DFT results

one Ti atom on free-standing monolayer 1H-WS2 with O in place of one S of the upper face, at the transition state for passing through by r2SCAN+rVV10 -> shortest Ti-W distance 2.44 Å, E_def(sheet) 7.62 eV